Within rev-vdW-DF2//r²SCAN+rVV10, the reaction [C4H9O3P]* + Ru(EtCp)2 → EtCp* + [C4H9O3P]Ru(EtCp)* (Ru(EtCp)2 = bis(ethylcyclopentadienyl)ruthenium) at a full inhibitor layer of butylphosphonic acid (bound by BuPO3H2 → PC4H10O3* + H*; 2.8 per nm²), less one molecule per cell, on w-CoO(0001) with a bridging OH density of 5.7 × 10¹⁴ cm⁻² (Co native oxide model) (slab cell with a surface area of 1.40 nm²) (remark: not checked against measurements; other bonds change too; this method nearly closes the oxide's gap) is found to have a reaction energy (from the separated reactants to the adsorbed products) of 1.61 eV.

Tetrakis(dimethylamido)hafnium adsorbed on a full inhibitor layer of (dimethylamino)dimethyl(octyl)silane (bound by SiMe2(nOct)(NMe2) → SiC11H26N* + CH3*; 1.3 per nm²), less one molecule per cell, on clean tungsten (110) surface (slab cell with a surface area of 1.48 nm²) was studied in transition-state theory on r²SCAN+rVV10 (remark: not checked against measurements; with estimated vibrations), where its Arrhenius activation energy of molecular desorption (250 °C) equals 1.03 eV, its log10 of the prefactor of molecular desorption in s⁻¹ (250 °C) equals 19.1, its log10 of the rate constant of molecular desorption in s⁻¹ (150 °C) equals 6.8, its log10 of the rate constant of molecular desorption in s⁻¹ (250 °C) equals 9.2 and its log10 of the rate constant of molecular desorption in s⁻¹ (350 °C) equals 10.7.

Within transition-state theory on optB88-vdW//r²SCAN+rVV10, the reaction Ru(PhEt)(Et-chd) → Ru(PhEt)* + Et-chd (Ru(PhEt)(Et-chd) = (1-ethyl-1,4-cyclohexadiene)(ethylbenzene)ruthenium) at a full inhibitor layer of (dimethylamino)trimethylsilane (bound by SiMe3(NMe2) + H* → SiC3H9* + C2H7N; 2.8 per nm²) on amorphous SiO₂ with 4.1 OH per 100 Å² of surface (1.45 nm² surface unit cell, gas-phase pressure of 10 Pa) (remark: not checked against measurements; a higher saddle may lie on the way; from a constrained structure, not a true saddle; one patch of a glass that a learned potential made; the constraint may raise the top; the slab has a lower form; the true top may be higher; with estimated vibrations) is found to have a log10 of the reaction probability per collision (250 °C) of -35.5.

Within transition-state theory on rev-vdW-DF2//r²SCAN+rVV10, the reaction [C2H5O]* + RuCp2 → C5H5* + [C2H5O]Ru(C5H5) (RuCp2 = bis(cyclopentadienyl)ruthenium) at a full inhibitor layer of ethanol (bound by EtOH → C2H5O* + ½ H2; 5.7 per nm²) on bare Ru(0001) (1.57 nm² cell, gas at 10 Pa) (remark: not checked against measurements; a lower path may exist; from a constrained structure, not a true saddle; with estimated vibrations) is found to have a log10 of the rate constant of the reaction from the adsorbed state in s⁻¹ (250 °C) of -21.7.

The reaction Ru(EtCp)2 → C14H17Ru* + H* (by C-H scission; Ru(EtCp)2 = bis(ethylcyclopentadienyl)ruthenium) at a full inhibitor layer of octylphosphonic acid (bound by OctPO3H2 → PC8H18O3* + ½ H2; 5.4 per nm²) on clean copper (111) surface (1.48 nm² surface unit cell, gas-phase pressure of 10 Pa) was studied in transition-state theory on rev-vdW-DF2//r²SCAN+rVV10 (remark: not checked against measurements; a surface atom is drawn up, over an unknown barrier; from a constrained structure, not a true saddle; the inhibitors move aside, over an unknown barrier; with estimated vibrations), where its Arrhenius activation energy of the reaction from the adsorbed state (250 °C) equals 6.72 eV, its log10 of the rate constant of the reaction from the adsorbed state in s⁻¹ (250 °C) equals -50.9 and its log10 of the reaction probability per collision (250 °C) equals -66.2.

The reaction O-H* + Ru(tmm)(CO)3 → O-Ru(CO)3(tmm·H)* (Ru(tmm)(CO)3 = tricarbonyl(trimethylenemethane)ruthenium) at a full inhibitor layer of pyridine (bound by pyridine → C5H4N* + H*; 2.0 per nm²) on a-MoO₃ with 4.1 OH/nm² (Mo native oxide model) (slab cell with a surface area of 1.46 nm²) was studied in rev-vdW-DF2//r²SCAN+rVV10 (remark: not checked against measurements; a structure isn't fully relaxed; from a constrained structure, not a true saddle; one patch of a glass that a learned potential made), where its transition-state energy (relative to the separated reactants) equals 0.18 eV, its activation barrier (from the adsorbed state) equals 0.92 eV and its shift of the transition-state energy by the inhibitor (inhibited less uninhibited surface, each at its best site) equals -0.01 eV.

The reaction N-H* + Hf(NMe2)4 → N-Hf(NMe2)3* + HNMe2 (Hf(NMe2)4 = tetrakis(dimethylamido)hafnium) at a full inhibitor layer of pinacolborane (bound by HBpin + H* → BC6H12O2* + H2; 1.7 per nm²), less one molecule per cell, on a-Si₃N₄ surface bearing 4.3 NH₂ groups and 4.3 NH groups per nm² (slab cell with a surface area of 1.16 nm²) was studied in optB88-vdW//r²SCAN+rVV10 (remark: not checked against measurements; its edge-sharing tetrahedra may be unusually reactive; one patch of a glass that a learned potential made; the slab has a lower form), where its transition-state energy (relative to the separated reactants) equals -1.23 eV, its shift of the transition-state energy by the inhibitor (inhibited less uninhibited surface, each at its best site) equals -0.29 eV, its reaction energy (from the separated reactants to the adsorbed products) equals -1.40 eV and its reaction energy (from the separated reactants to the separated products) equals -0.78 eV.

Tetrakis(ethylmethylamido)hafnium adsorbed on a full inhibitor layer of ethanol (bound by EtOH + OH* → C2H5O* + H2O; 5.9 per nm²), less one molecule per cell, on amorphous HfO₂ with 6.7 OH per 100 Å² of surface (slab cell with a surface area of 1.19 nm²) was studied in r²SCAN+rVV10 (remark: crowded by its periodic images; one patch of a glass that a learned potential made), where its shortest distance from the molecule's H to an inhibitor's H equals 2.18 Å, its height of the precursor's Hf above the undisturbed layer's top heavy atom equals 1.1 Å and its net Bader charge of the adsorbed molecule equals 0.01 e.

Within ωB97M-V//r²SCAN+rVV10, the reaction Ru(dmbd)(CO)3 → RuC9H10O3* (in which the surface's O-H bond parts; Ru(dmbd)(CO)3 = tricarbonyl(2,3-dimethylbutadiene)ruthenium) on hydroxylated hexagonal La2O3(0001), with 10.0 OH per nm² (1.20 nm² cell) (remark: not checked against measurements; the slab has a lower form; the surface has many forms, and lower ones may exist) is found to have a reaction energy (from the separated reactants to the adsorbed products) of -1.03 eV.

The initial uptake of trichloro(cyclopentadienyl)hafnium with no inhibitor on disordered RuO₂ layer on Ru(0001) with 3.8 OH per nm² (a model of ruthenium's native oxide) versus amorphous SiO₂ with 4.1 OH per nm² (precursor pressure at the surface 10 Pa) was studied in transition-state theory on r²SCAN+rVV10 (no better than guessing on published processes) (remark: this method missed its lab check on sticking probabilities; first steps on ideal surfaces, not a film's selectivity; one patch of a glass that a learned potential made; the slab has a lower form; this approach missed its lab check on selectivity; uptake on SiO2 may be too low; uptake on oxidised Ru may be too high), where its log10 of the uptake rate on oxidised Ru over that on SiO2 (150 °C) equals 1.2, its log10 of the uptake rate on oxidised Ru over that on SiO2 (250 °C) equals 2.2 and its log10 of the uptake rate on oxidised Ru over that on SiO2 (350 °C) equals 2.8.

Within transition-state theory on optB88-vdW//r²SCAN+rVV10, the reaction MoCl5 → MoCl4* + Cl* at a full inhibitor layer of butanoic acid (bound by nPrCOOH → C4H7O2* + ½ H2; 5.6 per nm²) on clean (100)-oriented TiN surface (1.78 nm² surface unit cell, gas-phase pressure of 10 Pa) (remark: not checked against measurements; an unconfirmed saddle; each molecule is taken to wait as the bound ion; the adsorbed precursor is ionized, so this holds only at about one per cell; with estimated vibrations) is found to have a Arrhenius activation energy of the reaction from the adsorbed state (400 °C) of 2.28 eV, a log10 of the rate constant of the reaction from the adsorbed state in s⁻¹ (400 °C) of -6.3 and a log10 of the forward rate per site in s⁻¹, ignoring the reverse reaction (400 °C) of -8.1.

The reaction C6H17N2Si* + H2O → SiMe2(NMe2)2 + OH* at a full inhibitor layer of bis(dimethylamino)dimethylsilane (bound by SiMe2(NMe2)2 → SiC6H17N2* + ½ H2; 1.2 per nm²) on clean platinum (111) surface (1.67 nm² surface unit cell, gas-phase pressure of 10 Pa) was studied in transition-state theory on optB88-vdW//r²SCAN+rVV10 (remark: r2SCAN+rVV10 missed its lab check on layers' densities and losses), where its Arrhenius activation energy of the reaction from the adsorbed state (250 °C) equals 1.68 eV, its log10 of the rate constant of the reaction from the adsorbed state in s⁻¹ (250 °C) equals -5.1, its log10 of the reverse rate constant in s⁻¹ (250 °C) equals 3.8, its Arrhenius activation energy of desorption of the gaseous product (250 °C) equals 1.29 eV, its log10 of the rate constant of desorption of the gaseous product in s⁻¹ (250 °C) equals 8.9 and its log10 of the reaction probability per collision (250 °C) equals -15.2.

The initial uptake of HfCl4 with no inhibitor on Si(100)-(2×1), with one NH2 and one H on each dimer, and every NH2 on the same side of the row versus amorphous SiO2 with 4.1 OH per nm² (precursor pressure at the surface 10 Pa) was studied in transition-state theory on rev-vdW-DF2//r²SCAN+rVV10 (no better than guessing on published processes) (remark: this method missed its lab check on sticking probabilities; first steps on ideal surfaces, not a film's selectivity; one patch of a glass that a learned potential made; the slab has a lower form; this approach missed its lab check on selectivity; uptake on nitrided Si is rough), where its log10 of the uptake rate on nitrided Si over that on SiO2 (250 °C) equals -1.8 and its log10 of the uptake rate on nitrided Si over that on SiO2 (350 °C) equals -1.4.

The reaction O-H* + MoO2Cl2 → O-MoO2Cl* + HCl at a full inhibitor layer of pinacolborane (bound by HBpin + H* → BC6H12O2* + H2; 2.7 per nm²) on amorphous Al₂O₃ with 7.2 OH per 100 Å² of surface (1.11 nm² surface unit cell, gas-phase pressure of 10 Pa) was studied in transition-state theory on r²SCAN+rVV10 (remark: not checked against measurements; from a constrained structure, not a true saddle; one patch of a glass that a learned potential made; the slab has a lower form; with estimated vibrations), where its log10 of the prefactor of the reaction from the adsorbed state in s⁻¹ (400 °C) equals 11.6 and its log10 of the rate constant of the reaction from the adsorbed state in s⁻¹ (400 °C) equals 5.3.

Within r²SCAN+rVV10, the reaction O-H* + RuO4 → O-RuO3(OH)* on rutile SnO₂(110) with 4.7 nm⁻² terminal OH and 4.7 nm⁻² bridging OH (slab cell with a surface area of 1.29 nm²) (remark: sensitive to the slab's thickness) is found to have a Bader charge of the reacting Ru atom at the transition state of 2.48 e.

The reaction MoOCl(μ-O)* + H2 → MoHO(μ-O)* + HCl on Si(100)-(2×1), with one H on each dimer atom, carrying the product of Si-H* + MoO2Cl2 → Si-MoO2Cl* + HCl (with one of its O inserted into a bond of the surface) (slab cell with a surface area of 1.18 nm²) was studied in rev-vdW-DF2//r²SCAN+rVV10 (remark: not checked against measurements; a structure isn't fully relaxed; the precursor's own reaction is doubtful), where its reaction energy (from the separated reactants to the adsorbed products) equals 0.96 eV and its reaction energy (from the separated reactants to the separated products) equals 1.68 eV.